Q: What does r²SCAN give for NbMn6Ge6 in Immm?
A: The mass per unit volume is 7.85 g/cc, the cohesive energy of the solid is 3.94 eV atom⁻¹ and the N(EF) is 0.366 per eV per atom.

Q: What does r²SCAN give for HeAl₂F₆ in Fd3̄m, no. 227?
A: The mass per unit volume is 2.55 g/cc, the energy above the lowest-energy combination of other phases is 16 meV atom⁻¹ and the cohesive energy of the solid is 4.81 eV atom⁻¹.

Task: estimate the r²SCAN result for FeSi-type MnSi.
Answer: mass per unit volume 5.83 g/cc, energy above the lowest-energy combination of other phases -19 meV atom⁻¹, cohesive energy of the solid 4.28 eV atom⁻¹ and N(EF) 0.25 per eV per atom
In experiments on it, the density is 5.9 g/cm³ (288 K).

Q: What does r²SCAN give for AlNaGe₂As₄ in I4̄, no. 82?
A: The mass per unit volume is 4.18 g/cc, the energy above the lowest-energy combination of other phases is 159 meV atom⁻¹ and the cohesive energy of the solid is 3.16 eV atom⁻¹.

Q: What does r2SCAN+rVV10 give for Ag2ReCl6 in R-3?
A: The mass per unit volume is 5.04 g/cc, the energy above the lowest-energy combination of other phases is -30 meV atom⁻¹ and the cohesive energy of the solid is 3.30 eV atom⁻¹.

Task: estimate the PBE result for AgAuCl₄ (silver gold chloride) in C2/c, no. 15.
Answer: mass per unit volume 4.13 g/cc, energy above the lowest-energy combination of other phases -46 meV atom⁻¹ and cohesive energy of the solid 2.31 eV atom⁻¹

Task: estimate the r2SCAN+rVV10 result for Na₂Pb₂S₃ (sodium lead sulfide) in R3̄m, no. 166.
Answer: mass per unit volume 5.12 g/cc, cohesive energy of the solid 3.25 eV atom⁻¹ and N(EF) 0.574 per eV per atom

Q: What does r²SCAN give for the Mn-Fe-Co compound Mn₃Fe₄Co in P4/nmm, no. 129?
A: The mass per unit volume is 7.39 g/cc, the cohesive energy of the solid is 4.18 eV atom⁻¹ and the N(EF) is 0.54 per eV per atom.

Q: What does r2SCAN+rVV10 give for PdAu₂Cl₄ (palladium gold chloride) in P1̄, no. 2?
A: The mass per unit volume is 6.55 g/cc, the energy above the lowest-energy combination of other phases is 21 meV atom⁻¹ and the cohesive energy of the solid is 2.94 eV atom⁻¹.

Q: What does r²SCAN give for the Lu-Pt-Al compound LuPtAl₂ in Cmcm, no. 63?
A: The mass per unit volume is 9.69 g/cc, the cohesive energy of the solid is 5.36 eV atom⁻¹ and the N(EF) is 0.33 per eV per atom.

Q: What does r²SCAN give for PuCm₂O₅ in R3̄m, no. 166?
A: The mass per unit volume is 11.89 g/cc, the energy above the lowest-energy combination of other phases is 7 meV atom⁻¹ and the cohesive energy of the solid is 6.65 eV atom⁻¹.

Task: estimate the r2SCAN+rVV10 result for Cs₂CdZnCl₆ (cesium cadmium zinc chloride) in Fm3̄m, no. 225.
Answer: mass per unit volume 4.13 g/cc, energy above the lowest-energy combination of other phases 18 meV atom⁻¹ and cohesive energy of the solid 3.09 eV atom⁻¹

Q: What does r2SCAN+rVV10 give for Ca6PtO8 in Fm-3m (no spin)?
A: The mass per unit volume is 4.49 g/cc and the cohesive energy of the solid is 5.62 eV atom⁻¹.

Task: estimate the r²SCAN result for Li₄Ba₂PbO₆ (lithium barium lead oxide) in P2₁/m, no. 11.
Answer: mass per unit volume 5.60 g/cc and cohesive energy of the solid 4.31 eV atom⁻¹

Task: estimate the r2SCAN+U result for hexagonal NiCsF₃.
Answer: mass per unit volume 4.69 g/cc

Task: estimate the r²SCAN result for TiTa2N2 in R-3m.
Answer: mass per unit volume 12.32 g/cc, energy above the lowest-energy combination of other phases 54 meV atom⁻¹, cohesive energy of the solid 7.38 eV atom⁻¹ and N(EF) 0.42 per eV per atom

Q: What does r2SCAN+rVV10 give for KAgS (potassium silver sulfide) in Fddd, no. 70?
A: The mass per unit volume is 3.54 g/cc, the energy above the lowest-energy combination of other phases is 74 meV atom⁻¹ and the cohesive energy of the solid is 3.10 eV atom⁻¹.

Task: estimate the r2SCAN+D4 result for AsN₃S₁₂Cl₄ in Cm, no. 8.
Answer: mass per unit volume 1.97 g/cc and energy above the lowest-energy combination of other phases 179 meV atom⁻¹

Q: What does r2SCAN+rVV10 give for Lu₂Se₃ (lutetium selenide) in C2/m, no. 12?
A: The mass per unit volume is 8.02 g/cc and the cohesive energy of the solid is 5.50 eV atom⁻¹.

Q: What does r2SCAN+rVV10 give for Mg4ZnS5 in P3m1?
A: The mass per unit volume is 2.96 g/cc, the energy above the lowest-energy combination of other phases is 69 meV atom⁻¹ and the cohesive energy of the solid is 3.92 eV atom⁻¹.

Q: What does r²SCAN give for Th₂LaO₄N in R3m, no. 160?
A: The mass per unit volume is 9.02 g/cc, the energy above the lowest-energy combination of other phases is 23 meV atom⁻¹ and the cohesive energy of the solid is 7.48 eV atom⁻¹.

Q: What does r²SCAN give for Pr₂O₆ in R3̄c, no. 167?
A: The mass per unit volume is 5.87 g/cc and the energy above the lowest-energy combination of other phases is 122 meV atom⁻¹.

Task: estimate the r²SCAN result for Sc₂VMoC₄ (scandium vanadium molybdenum carbide) in P6̄m2, no. 187.
Answer: mass per unit volume 5.44 g/cc, energy above the lowest-energy combination of other phases -34 meV atom⁻¹, cohesive energy of the solid 6.69 eV atom⁻¹ and N(EF) 0.26 per eV per atom

Task: estimate the PBE result for Hf₂CS MAX phase.
Answer: mass per unit volume 11.13 g/cc, energy above the lowest-energy combination of other phases -111 meV atom⁻¹, cohesive energy of the solid 7.25 eV atom⁻¹ and N(EF) 0.15 per eV per atom

Q: What does PBE give for ZnSrSi₂O₆ in I4/m, no. 87?
A: The mass per unit volume is 3.83 g/cc, the energy above the lowest-energy combination of other phases is 75 meV atom⁻¹ and the cohesive energy of the solid is 5.62 eV atom⁻¹.

Q: What does r²SCAN give for UThO₂N₂ in R3̄m, no. 166?
A: The mass per unit volume is 10.77 g/cc, the energy above the lowest-energy combination of other phases is 112 meV atom⁻¹ and the cohesive energy of the solid is 7.21 eV atom⁻¹.

Q: What does r2SCAN+U give for ZnMnF₅ (zinc manganese fluoride) in C2/c, no. 15?
A: The mass per unit volume is 4.04 g/cc and the energy above the lowest-energy combination of other phases is 34 meV atom⁻¹.

Task: estimate the PBE result for MnRh₃As (manganese rhodium arsenide) in P4/nmm, no. 129.
Answer: mass per unit volume 9.78 g/cc, energy above the lowest-energy combination of other phases 37 meV atom⁻¹, cohesive energy of the solid 5.14 eV atom⁻¹ and N(EF) 0.61 per eV per atom

Q: What does r²SCAN give for HfOsGe (hafnium osmium germanide) in Pnma, no. 62?
A: The mass per unit volume is 14.79 g/cc, the energy above the lowest-energy combination of other phases is 40 meV atom⁻¹ and the cohesive energy of the solid is 6.75 eV atom⁻¹.

Q: What does r2SCAN+rVV10 give for Rb2TlScCl6 in Fm-3m (no spin)?
A: The mass per unit volume is 3.25 g/cc and the cohesive energy of the solid is 3.77 eV atom⁻¹.

Task: estimate the PBE result for MgScO₄B in C2/m, no. 12.
Answer: mass per unit volume 3.25 g/cc, energy above the lowest-energy combination of other phases 33 meV atom⁻¹ and cohesive energy of the solid 6.40 eV atom⁻¹
In experiments on MgScO4B (warwickite, Pnma), the density is 3.325 g/cm³ (X-ray diffraction).

Q: What does PBE give for LaNi₅P₃ (lanthanum nickel phosphide) in Cmcm, no. 63?
A: The mass per unit volume is 7.09 g/cc, the energy above the lowest-energy combination of other phases is -56 meV atom⁻¹, the cohesive energy of the solid is 5.10 eV atom⁻¹ and the N(EF) is 0.71 per eV per atom.